With RPBE//r2SCAN+rVV10, we obtain for the etch step (*N)2(*NH)Si(NH2) + HI(g) → (*N)2(*NH)SiI + NH3(g) (HI replacing NH2) on β-Si3N4(0001) with 6.0 NH2 and 6.0 NH per nm² (1.50 nm² cell) (remark: not checked against measurements) an E_rxn, isolated reactants to isolated products of -0.26 eV, a reaction energy from the separated reactants to the adsorbed products, before desorption of -0.28 eV and an E_des(product) of 0.02 eV.
With CCSD(T)//ωB97X-D3(BJ), we obtain for the gas-phase dissociative electron attachment e⁻ + AlH2(SiMe3) → AlH(SiMe3) + H⁻ (remark: not checked against measurements) a minimum energy thermochemically required for the reaction at 0 K of 2.76 eV.
Calculations on Ru2Si (space group Pnma, #62) (0.2 at.% excess Ru) with PBEsol + transition-state theory with r2SCAN vibrations (remark: the same calculation in r2SCAN missed its lab check on diffusion in compounds; a lower path may exist) yield an Arrhenius activation energy of the c-axis mass-transport diffusion coefficient of Si (not the tracer coefficient) at 300 °C of 4.66 eV, a log₁₀ of the c-axis Si diffusivity for net mass transport (not the tracer diffusivity) in cm²/s at 100 °C of -60.6, a log₁₀ of the c-axis Si diffusivity for net mass transport (not the tracer diffusivity) in cm²/s at 300 °C of -39.0 and a log₁₀ of the c-axis Si diffusivity for net mass transport (not the tracer diffusivity) in cm²/s at 400 °C of -32.9.
With r2SCAN-D4/SMD//B3LYP-D4, we obtain for the aqueous cleavage of the Sb-O bond of Sb(OH)2-OSb(OH)2 (a cluster model of the native oxide of a III-V compound of Sb) by H2O2 (keeping its O-O bond) (3 further explicit waters, etchant at 1 mol/L, associative path) (remark: this method missed its lab check) an activation free energy at 25 °C (largest rise from the reactants or any earlier minimum) of 49.5 kJ mol⁻¹ and a per-bond log10 TST rate (rate in s⁻¹) for 1 M etchant at T = 25 °C of 4.1.
With r²SCAN, we obtain for an In atom (neighbours O at 2.14, 2.16, 2.19 and 2.20 Å; H at 1.95 Å; nearest metal Zn at 2.86 Å; 1.84 Å from the defect) with the most spin in its sphere at an O vacancy holding one H (charge 0; as H on metal; the missing O was bonded to 3 In and 1 Zn; nearest metals In at 1.8 Å, Zn at 2.1 Å, In at 2.2 Å, In at 2.4 Å and Ga at 3.3 Å) in a-InGaZnO (In:Ga:Zn = 2:1:1) (remark: a learned potential made the glass; it may ionize in a larger cell; this form is never the stable one in HSE06) a local s spin magnetization inside the PAW sphere of 0.051 electrons, a p-orbital spin population in the atom's PAW sphere of 0.058 electrons and a n_d↑ − n_d↓ in the atom's PAW sphere of 0.016 electrons.
With r²SCAN, we obtain for an unsupported (11-20) film with a thickness of 0.65 nm, made of palladium silicide (space group P-62m, #189) (10 atomic layers, unlike faces with the top one Pd-terminated and cut 0.44 Å above the next Pd layer) (remark: this method missed its lab check on elements' work functions) an electron work function W, mean of the top and bottom sides of 4.55 eV.
Calculations on CH3CH(CH3)NCCHNC(C)CH3 adsorbed on Al/Co-terminated CoAl(110) with rev-vdW-DF2 yield a nearest-neighbour C_ads–Co_surf distance of 1.79 Å, a nearest-neighbour C_ads–Al_surf distance of 2.20 Å, a nearest-neighbour N_ads–Al_surf distance of 2.00 Å, a nearest-neighbour N_ads–Co_surf distance of 2.06 Å, a longest C–C bond in the adsorbed species of 1.53 Å and a longest carbon-nitrogen bond length in the adsorbate of 1.49 Å.
Calculations on a hydrogen interstitial (H_{i}) in wurtzite gallium nitride (space group P6_3mc, #186) (net spin 1 μB at charge 0 and 0 μB at charge -1) with r²SCAN (remark: one charge is never the lowest (negative U)) yield a ΔQ in the one-dimensional configuration coordinate diagram (0/-1) of 2.10 amu^½ Å and a maximum ionic displacement between the 0 and -1 charge states of 0.19 Å.
Calculations on the reaction Hf(MeCp)2Me(OMe) → C14H19HfO* + H* (by C-H scission; Hf(MeCp)2Me(OMe) = methoxo(methyl)bis(methylcyclopentadienyl)hafnium) on W (110), bare (1.13 nm² cell, gas at 10 Pa) with transition-state theory on optB88-vdW//r2SCAN+rVV10 (remark: r2SCAN+rVV10 missed its lab check on sticking probabilities; crowded by its periodic images; the adsorbed molecule has a nearly broken bond; with estimated vibrations) yield an Arrhenius parameter E_a for the rate constant from the adsorbed state at 250 °C of 0.12 eV and a log10 of the rate constant from the adsorbed state in s⁻¹ at 250 °C of 12.3.
With scalar-relativistic r2SCAN, we obtain for an isolated pair of neutral C and Ar atoms (lowest electronic state found, spin-unrestricted) a ⟨S²⟩ value at R = 0.8 Å of 2.01, a ⟨S²⟩ value at R = 0.9 Å of 2.01, a ⟨S²⟩ value at R = 1 Å of 2.01, a ⟨S²⟩ value at R = 1.1 Å of 2.01, a ⟨S²⟩ value at R = 1.2 Å of 2.01 and a ⟨S²⟩ value at R = 1.3 Å of 2.02.
With DD-RSH-CAM, we obtain for a ruthenium interstitial (Ru_{i}) in sinoite (disilicon dinitride oxide) (remark: a lower state may be missing; less sure for a partly filled d or f shell; the host's gap may be too wide; this method missed its lab check) a transition level ε(+/2+) measured from the VBM of 2.59 eV, a transition level ε(+/2+) measured down from the CBM of 5.51 eV, a transition level ε(2−/−) measured from the VBM of 5.79 eV and a transition level ε(2−/−) measured down from the CBM of 2.32 eV.
Calculations on the reaction H2* + O* → OH* + H* on Ru(0001) with optB88-vdW//rev-vdW-DF2 (remark: the same calculation in rev-vdW-DF2 missed its lab check) yield an E_a relative to separately adsorbed reactants of 1.12 eV.
Calculations on the gas-phase ion-pair process e⁻ + Zr(SiH3)Cl3 → ZrCl3⁺ + SiH3⁻ + e⁻ with CCSD(T)//ωB97X-D3(BJ) (remark: not checked against measurements) yield a minimum energy thermochemically required for the reaction at 0 K of 8.87 eV.
Calculations on W on Al's site in a stack of amorphous Al2O3 between W(110) electrodes with 6.2 more O per nm² (2.4 Å from the electrode's outer plane at interface 1, at a site bonded to 4 O, 8.8×10¹³ per cm²) with HSE06 (remark: one site in one model; includes another atom's leaving its site; another form of the defect shifts it differently; only its sign was checked against measurements) yield a ΔSBH for electrons (positive = increase in effective work function) of 0.86 eV.
Calculations on the dissociation of CCl2Br into CCl2 and Br in the gas phase with CCSD(T)//ωB97X-D3(BJ) (remark: not checked against measurements) yield a 0 K bond dissociation energy of 2.12 eV.
Calculations on CH3C(C)O on Mo(321) with rev-vdW-DF2 (remark: this method missed its lab check) yield a ΔE_f (vs. CH4(g), H2O(g), H2(g)) of 1.07 eV.
Calculations on a V_O filled by one H in amorphous Ga-Zn-O, Ga:Zn = 5:1 (mean over sites) with HISS (remark: a learned potential made the glass; not checked against measurements) yield a lowest elementary-step barrier for H leaving a metal to become a hydroxyl, charge +1 of 1.46 eV and a minimum one-step diffusion barrier for H hopping between metal neighbors in the +1 charge state of 1.65 eV.
Calculations on a stack of pseudomorphic Ge on Si(001) (interface 1) with r²SCAN (remark: not checked against measurements) yield a conduction band offset (CBM of Si less that of Ge) of -0.32 eV.
Calculations on a 2-atom copper nucleus on the clean RuAl(110) surface (unreacted with the surface) with PBEsol (remark: the same calculation in r2SCAN+rVV10 missed its lab check) yield an energy of the heaped or upright form less the flat-lying form of 2.04 eV.
Calculations on the reaction Si(nBu)(OH)3 → Si(nBu)(OH)2* + OH* (Si(nBu)(OH)3 = butyltrihydroxysilane) on Cu (111), bare (0.88 nm² cell) with optB88-vdW//r2SCAN+rVV10 (remark: not checked against measurements) yield an E(adsorbed products) − E(separated reactants), with the surface annealed of 0.10 eV.
With r²SCAN, we obtain for an In atom (bonded to 5 O and 1 H; to 6 O without the defect; 1.99 Å from the defect) at an O vacancy holding one H (charge +1; as H on metal; the missing O was bonded to 4 In and 1 Zn; nearest metals Zn at 1.9 Å, In at 2.4 Å, In at 2.6 Å, In at 2.8 Å and In at 2.8 Å) in amorphous In-Zn oxide (In:Zn = 5:1) (remark: not checked against measurements; a learned potential made the glass; without the cell's charged background, about 0.2 eV higher per unit of positive charge; with the core hole its sign may differ) a ΔE_B(In 1s, initial state) with respect to the pristine-film In average of 0.22 eV and a change in the atom's initial-state In 1s binding energy on introducing the defect of 0.32 eV.
Calculations on a free-standing (112) slab of tetragonal (P42/nmc) HfO2 with 8 cation layers (indexed on a 3.6 × 3.6 × 5.2 Å cell, with 3 H2O taken up on each face per 36 Å² cell) with r2SCAN+rVV10 (remark: not checked against measurements; it may have no barrier to the lower form; some molecules are loosely bound and turn easily; sensitive to the arrangement of H; only metastable; the k-mesh can miss a band edge) yield an IP (average of both sides) of 6.35 eV, an E_ea averaged over the two sides of 0.94 eV and a calculated band gap (counting any surface states) of 5.42 eV.
With binary-encounter-Bethe (BEB) theory on Hartree-Fock orbitals with an ωB97M-V threshold, we obtain for gaseous SnCl2(NMe2) (name: dichloro(dimethylamido)tin) (remark: not checked against measurements; its ionization threshold is unsure) an electron-impact ionisation rate coefficient for Maxwellian electrons at kT = 2 eV of 5.8e-16 m³/s, an electron-impact ionisation rate coefficient for Maxwellian electrons at kT = 3 eV of 4.3e-15 m³/s, an electron-impact ionisation rate coefficient for Maxwellian electrons at kT = 5 eV of 2.6e-14 m³/s and an electron-impact ionisation rate coefficient for Maxwellian electrons at kT = 10 eV of 1.3e-13 m³/s.
Calculations on an ordered monolayer of the alcohol C10H5F17O (R-OH → RO* + H*, R = 1H,1H,2H,2H-perfluorodecyl, H* on a surface anion) on bare (111)-oriented Cu2O surface (2.15 molecules per nm², 2 per cell) with rev-vdW-DF2 (remark: this kind of calculation missed its lab check; such changes were mostly too negative; a non-stoichiometric surface may be more stable; protons moved, so the layer isn't quite the equation's product; includes a rearrangement of the surface) yield a coating-induced work function change Δφ from the vacuum level shift under flat-band conditions of -1.01 eV.
With HSE06 on r2SCAN geometries, we obtain for Ca substituting for In at the (110) antiphase boundary in indium phosphide (space group F-43m, #216) (after sliding sideways from the ideal structure, charge -1) (remark: not checked against measurements; the reference site may not be converged) a segregation energy at the site closest to the fault plane (negative = bound) of 0.785 eV and an E_seg at the most stable site near the fault, negative for binding of -0.183 eV.
Calculations on the reaction Mo(NtBu)2(NMe2)2 → Mo(NtBu)2(NMe2)* + NMe2* (Mo(NtBu)2(NMe2)2 = bis(tert-butylimido)bis(dimethylamido)molybdenum) at a full inhibitor layer of acetylacetone (enol) (bound by Hacac → C5H7O2* + ½ H2; 3.4 per nm²), less one molecule per cell, on clean (100)-oriented TiN surface (1.78 nm² cell) with r2SCAN+rVV10 (remark: not checked against measurements; a product has no bond to the surface, and might desorb) yield a final-state energy with products adsorbed, relative to reactants at infinite separation of -0.15 eV.
Calculations on the first transition structure in the reaction where the HF2⁻ anion cleaves the Si–N bond of Si(NH2)2(OH)–NHSiH3 (a molecular model of silicon nitride) in water (3 further explicit waters, etchant at 1 mol/L, associative path; at this point: Si-F forms) with B3LYP-D4/C-PCM yield an internuclear distance of the scissile Si–N bond to the leaving group of 1.703 Å, a magnitude of the imaginary frequency ν‡ of 124 1/cm, an interatomic distance r(Si-F) for the developing bond of 2.472 Å and an entering group–reaction centre–leaving group angle of 79 degrees.
With collision-limit rate theory on r2SCAN-D4//ωB97X-D3(BJ), we obtain for the gas-phase formation of TiH(CH3)Cl2 and AlH2Cl from Ti(CH3)Cl3 and AlH3 via ligand exchange (remark: not checked against measurements; no saddle was found, and the real rate may be far lower) a log10 of the upper-bound bimolecular rate constant in cm³/(molecule·s) at 100 °C (high-pressure limit) of -12.8, a log10 of the upper-bound bimolecular rate constant in cm³/(molecule·s) at 200 °C (high-pressure limit) of -11.7, a log10 of the upper-bound bimolecular rate constant in cm³/(molecule·s) at 300 °C (high-pressure limit) of -11.0 and a log10 of the upper-bound bimolecular rate constant in cm³/(molecule·s) at 400 °C (high-pressure limit) of -10.5.
Calculations on free-standing monolayer h-BN with G0W0 from r2SCAN (remark: the conduction band edge is a weakly bound state) yield a calculated band gap energy of 7.34 eV.
With RPBE, we obtain for a carbon dangling bond (C on a top-layer Si site, with three C neighbors) near the interface between SiO2 and the polar faces of 4H-SiC (model 4) (0.9 Å into the 4H-SiC from interface 1, the Si face, (0001), of 4H-SiC against SiO2, total charge 0, reaction: C-H + H′2 → C-H′ + HH′) (remark: one path at one site in one model; the same calculation in HSE06 missed its lab check) an initial-state energy relative to the isolated neutral passivated site and gas-phase H2 of 0.50 eV, a ΔE_TS relative to a lone neutral passivated DB and H2 gas of 4.55 eV and an energy of the reaction end point, taking the isolated charge-neutral passivated site plus H2(g) as zero of 0.50 eV.
Calculations on SiHI2* → SiI2* + H* on C49 TiSi2(021) (Si-terminated, a < c < b setting) with RPBE//rev-vdW-DF2 (remark: the surface itself rearranges; a lower path, on which other bonds change too, may exist) yield an E_a from the adsorbed reactant of 0.09 eV.
Calculations on the gas-phase dissociative ionization e⁻ + InCl2(NMe2) → InCl2 + NMe2⁺ + 2 e⁻ with ωB97M-V//ωB97X-D3(BJ) (remark: not checked against measurements; a ground state's spin is unsure; the ion is taken intact, though it has a lower isomer) yield a minimum energy thermochemically required for the reaction at 0 K of 11.19 eV.